Calculated properties

[HSE] Mg3ZnTe4 (space group P-43m): calculated least direct gap = 2.76 eV, calculated band gap with spin-orbit coupling = 2.47 eV, density = 4.14 g/cm³, energy above competing phases = 12 meV/atom
[r2SCAN+rVV10] rhombohedral PbMg(BO3)2 (space group No. 148): volume = 10.0 Å³/atom
[r2SCAN+rVV10] monoclinic Bi4InSe5S2 (space group No. 12): volume = 27.1 Å³/atom
[HSE] ZnAu2SiO4 (space group Pc): calculated band gap = 2.80 eV
[GGA-PBEsol] monoclinic Sc3NiSi3 (space group No. 12): shear modulus = 76 GPa, Young's modulus = 188 GPa
[r2SCAN+U+rVV10] triclinic Sr12Mn6O23 (space group No. 2): bulk modulus = 131 GPa
[r²SCAN] tetragonal PrPdHg5 (space group No. 123), (112) facet (remark: on (112), S next to Pr, H to Hg and Pr): barrier to splitting adsorbed H2S in r2SCAN = 0.45 eV, transition-state energy for splitting H2S in r2SCAN = -0.16 eV, energy of H2S's fragments side by side in r2SCAN = -0.78 eV
[HSE06+D3] monoclinic GeSiSe3 (space group No. 14): calculated least direct gap = 2.21 eV, calculated band gap with spin-orbit coupling = 2.13 eV, density = 4.43 g/cm³, energy above competing phases = 40 meV/atom
[RPBE] triclinic Fe2Co13 (space group No. 2), (-113) facet: adsorption energy of N by RPBE = -0.41 eV
[band alignment in G0W0 (on r2SCAN's bands)] tetragonal Ga2TeS2 (space group No. 109), (110) facet: ionisation energy by G0W0 = 6.77 eV, electron affinity by G0W0 at the most stable face = 3.24 eV
[r²SCAN] orthorhombic Tc5Co (space group No. 65): formation energy = 0.09 eV/atom
[r2SCAN+rVV10] KSbP2S6 (space group P21), (10-2) surface: surface energy = 0.26 J/m2
[r²SCAN] orthorhombic YMoN2 (space group No. 62), (112) facet: surface energy = 1.86 J/m2
[r²SCAN] cubic Rh2ZnSi (space group No. 225), (110) facet: work function = 4.98 eV
[r2SCAN+rVV10] tetragonal Ba3Ta2S7 (space group No. 139): formation energy = -1.86 eV/atom
[r2SCAN+U] tetragonal Na4CrO5 (space group No. 79), element: O, face: (1 1 0): energy of a vacancy of O in a face = 1.05 eV
[r²SCAN] hexagonal Ru7B3 (space group No. 186): shear modulus = 116 GPa, Young's modulus = 310 GPa
[the study of a defect (r2SCAN+rVV10, against HSE06's band edges)] zincblende magnesium selenide, point defect Bi_Mg: defect's formation energy in mid-gap, under the growth that favours it = 0.97 eV
[r²SCAN] Zn2TeSe (space group I-42d): volume = 25.5 Å³/atom
[r²SCAN] rhombohedral Sr3TeO6 (strontium orthotellurate) (space group No. 148): calculated least direct gap = 3.61 eV
[r²SCAN] monoclinic Y2Co2Si2C (space group No. 12), (111) facet: surface energy = 1.58 J/m2
[r2SCANh] AgCrZrS4 (space group Imma): net magnetic moment = 0.00 μB/atom
[HSEsol] inverse spinel zinc orthostannate (space group No. 91): volume = 11.3 Å³/atom
[r²SCAN] cubic Bi2Ti2O7 (bismuth pyrotitanate) (space group No. 227): volume = 12.5 Å³/atom
[r²SCAN] orthorhombic Nd2Co2Al (space group No. 71): volume = 20.5 Å³/atom
[GGA-PBEsol] orthorhombic V6Si5 (space group No. 72), elements: metals: energy of the cheapest swap of two unlike atoms = 2.76 eV
[HSE] Pb16Zn4Ti4Nb7SbO48 (space group Cm): calculated band gap = 2.76 eV
[r²SCAN] ferroelectric LiNbO3 (space group R3c): density = 4.64 g/cm³, energy above competing phases = -27 meV/atom, cohesive energy = 6.09 eV/atom; vs expt.: density = 4.7 g/cm³ (point group 3m, single crystal)
[r²SCAN] orthorhombic MgCoNi (space group No. 74): largest atomic moment = 1.86 μB, magnetisation = 0.62 T, size of the spin polarisation at Fermi level = 39 %, lead of parallel spins over the best other order = 25 meV per magnetic atom
[r2SCAN+rVV10] YInSe3 (space group Cmc21): shear modulus = 14 GPa, Young's modulus = 36 GPa
[the study of doping limits (r2SCAN+rVV10, against HSE06's band edges)] tetragonal Al2GeTe (space group No. 122): n-type doping limit below the conduction-band bottom = 0.26 eV, p-type doping limit above the valence-band top = 0.22 eV, lower doping limit = 0.22 eV
[r2SCAN+rVV10] orthorhombic Mg2Cd3Se5 (space group No. 36), (130) facet: surface energy = 0.51 J/m2